With r2SCAN meta-GGA, we obtain for potassium thallium fluoride (KTl2F7) (Cmmm) an elastic constant (C11) of 144 GPa, an elastic constant (C12) of 45.0 GPa, an elastic constant (C13) of 16.3 GPa, an elastic constant (C22) of 85.5 GPa, an elastic constant (C23) of 22.1 GPa and an elastic constant (C33) of 144 GPa.
Calculations on lanthanum platinum gold germanide (La2Pt4AuGe3) (P-4m2) with r2SCAN meta-GGA yield a wavelength (dip in reflectance) of 600 nm and a reflectance (dip in reflectance) of 43 %.
With r2SCAN meta-GGA, we obtain for calcium magnesium manganese sulfide (CaMg2MnS4) (I4/mmm) an electron density of states mass of 0.92 m_e, an effective density of conduction states at 300 K of 2.2e+19 per cm³, a distance to the next conduction band of its spin of 0.04 eV, a hole mass of 1.4 m_e, a hole density of states mass of 4.3 m_e and an effective density of valence states at 300 K of 2.2e+20 per cm³.
With r²SCAN+rVV10 shifted to the HSE06 gap, we obtain for GeKScSe3 (P21/m) a refractive index at long wavelengths of 2.78, an electronic permittivity of 7.73, a refractive index at 589 nm of 3.52, a birefringence at long wavelengths of 0.589, a birefringence at 589 nm of 1.888 and an onset of direct absorption at 1 per μm of 1.66 eV.
Calculations on RhIr2O6 (P321) with r2SCAN meta-GGA yield a states at the Fermi level per eV per atom of its element (Rh 4d) of 0.70, a states at the Fermi level per eV per atom of its element (Ir 5d) of 0.82 and a states at the Fermi level per eV per atom of its element (O 2p) of 0.31.
In the lab, FeAl2O4 (hercynite, Fd-3m) shows a refractive index of 1.835 (at 589 nm). With r²SCAN+U shifted to the HSE06 gap, we obtain for iron aluminum oxide (FeAl2O4) (I41/amd) a refractive index at long wavelengths of 1.78, an electronic permittivity of 3.17, a refractive index at 589 nm of 1.80, a birefringence at long wavelengths of 0.013, a birefringence at 589 nm of 0.015 and a Abbe number of 52.
With r²SCAN+rVV10, we obtain for C16H20O (P-1) an electron effective mass of 37.00 m_e.
Calculations on vanadium ruthenium germanide (V2RuGe) (Ama2) with r2SCAN meta-GGA yield a states at the Fermi level per eV per atom of its element (V 3d) of 0.76, a states at the Fermi level per eV per atom of its element (Ru 4d) of 0.47, a states at the Fermi level per eV per atom of its element (Ge 4s) of 0.010 and a states at the Fermi level per eV per atom of its element (Ge 4p) of 0.10.